Task: estimate the RPBE on rescaled r2SCAN geometries result for decohesion at a (111) layer of cobalt atoms substituting for rhodium in Rh (space group Fm-3m) (Co coverage 4.0 atoms nm⁻² or 1 per 4 primitive 1×1 cells, no net cell charge, cleavage through a 2.19 Å interlayer gap) (remark: the same calculation in r2SCAN missed its lab check).
Answer: E_seg per Co atom (bulk → relaxed cleavage surface, negative values weaken cohesion) 0.01 eV and relative shift of the relaxed separation work from the pure-crystal value 0.2 %